DFT results

Q: What does r2SCAN with HSE06 band edges give for interstitial O in DyNbO4 [I41/a]?
A: The no. of unpaired e⁻ (charge +2) is 0.00, the no. of unpaired e⁻ (charge +1) is 1, the no. of unpaired e⁻ (charge 0) is 0.00 and the no. of unpaired e⁻ (charge -2) is 0.00.

Q: What does r2SCAN+rVV10 with HSE06 band edges give for a vacant Hg site in HgCd₂Te₃ [Cmc2₁]?
A: The no. of unpaired e⁻ (charge 0) is 0.00, the no. of unpaired e⁻ (charge -1) is 1 and the no. of unpaired e⁻ (charge -2) is 0.00.

Task: estimate the r2SCAN with HSE06 band edges result for Ge vacancy in La2MgGeO6 [R-3] (remark: further charges may be stable).
Answer: no. of unpaired e⁻ (charge +4) 0.00, no. of unpaired e⁻ (charge +3) 1, no. of unpaired e⁻ (charge +2) 0.00, no. of unpaired e⁻ (charge 0) 0.00, no. of unpaired e⁻ (charge -2) 0.00 and no. of unpaired e⁻ (charge -3) 1

Task: estimate the r2SCAN with HSE06 band edges result for a Sn antisite on the Zn site in Zn₂Sn₂AsP₃ [C2].
Answer: no. of unpaired e⁻ (charge +2) 0.00, no. of unpaired e⁻ (charge +1) 1 and no. of unpaired e⁻ (charge 0) 0.00

Task: estimate the r2SCAN with HSE06 band edges result for Ce substituting for Ge in TlAlGeS₃ [P2₁/m] (remark: further charges may be stable).
Answer: no. of unpaired e⁻ (charge +1) 1 and no. of unpaired e⁻ (charge 0) 2

Task: estimate the r2SCAN with HSE06 band edges result for interstitial P in cadmium silicon phosphide chalcopyrite.
Answer: no. of unpaired e⁻ (charge +2) 1, no. of unpaired e⁻ (charge +1) 0.00, no. of unpaired e⁻ (charge 0) 1 and no. of unpaired e⁻ (charge -1) 0.00

Q: What does r2SCAN+rVV10 with HSE06 band edges give for Cr on Zn's site in HgZnSe2 [Pna21]?
A: The no. of unpaired e⁻ (charge +2) is 2, the no. of unpaired e⁻ (charge +1) is 3 and the no. of unpaired e⁻ (charge 0) is 4.

Q: What does r2SCAN with HSE06 band edges give for a vacant S site in Na₃AsS₃ (sodium thioarsenite) [P2₁3]?
A: The no. of unpaired e⁻ (charge +2) is 0.00, the no. of unpaired e⁻ (charge +1) is 1 and the no. of unpaired e⁻ (charge 0) is 0.00.